Computed values

According to r²SCAN+rVV10, 1T-vanadium disulfide (#164) has a calculated density of 3.62 g cm⁻³, a ΔE vs. competing phases of 27 meV per atom, a cohesion energy of 4.73 eV atom⁻¹ and an electronic DOS g(E<sub>F</sub>) of 0.15 per eV per atom.
At the the RPA on formation and cohesion (on r²SCAN's orbitals) level, Nb4AlC3 (P63/mmc) shows a cohesive energy E<sub>coh</sub> from ACFDT-RPA of 7.22 eV atom⁻¹ and a compound formation energy from RPA total energies of -0.674 eV atom⁻¹.
According to PBEsol+DMFT at 600 K, BaMnSnS4 (Fdd2) has a relative spectral weight of the magnetic ions at the poorer edge of that gap of 2 %.
According to DFT (r2SCAN), the (111) surface plane of MnFeSi<sub>2</sub> (#4) has a surface energy per unit area of 2.01 J/m².
According to DFT (r2SCAN), Sc2Mg2Co (I4/mmm) has a cell volume per atom of 20.1 Å3/atom.
According to r²SCAN+rVV10, full-Heusler ScPd<sub>2</sub>Sn has a bulk modulus B of 143 GPa.
According to r²SCAN+rVV10, Li<sub>4</sub>SrAs<sub>2</sub> (#166) has a heat of formation of -1.00 eV atom⁻¹.
At the DFT (r2SCAN) level, cubic double perovskite Rb2NaBiF6 shows a total magnetic moment per atom of 0.00 μB/atom.